Simulation summary

We ran r²SCAN on O6SbScSr2 (No. 87) (+1.6% biaxial strain in the (110) plane, other dimensions held) and found that its E_strain is 7.902 meV/atom and its average in-plane stress (tensile positive) is 5.818 GPa.

We ran r2SCAN-L on As4CaMg5 (No. 164) (-3% biaxial strain in the (10-10) plane) and found that its V/N is 21.1 Å^3/atom.

When ordered AlSb0.75As0.25 (No. 221) is calculated with HSE06 (remark: doubtful), the DOS within ~0.4 eV of E_F is 0.416 states/eV per atom.

We ran HSE06 on MgPt2Cd (I4/mmm) and found that its lowest zone-center optical phonon frequency (negative if imaginary) is 104.2 cm^-1.

We ran HISS on Ru3Zn (No. 187) (+2% biaxial strain in the (10-10) plane) and found that its V/N is 13.6 Å^3/atom.

We ran PBEsol on AuCu2Mg (No. 139) and found that its DOS within ~0.2 eV of E_F is 0.298 states/eV per atom, its Fermi-surface average of v_F is 10.80 10⁵ m/s, its Hill shear modulus is 45.86 GPa, its Young's modulus (Voigt–Reuss–Hill average) is 122.5 GPa, its elastic stiffness c11 is 160.0 GPa and its elastic stiffness c12 is 96.73 GPa.

When Ga2BN2P (Imm2) (-1% uniaxial strain along [001]) is calculated with HSEsol, the calculated energy gap is 2.18 eV.

We ran MACE-MPA-0 (machine-learned potential) on BaCa2O3 (No. 71) (remark: without LO-TO splitting) and found that its highest phonon wavenumber at q = 0 (without LO–TO splitting) is 436 cm^-1.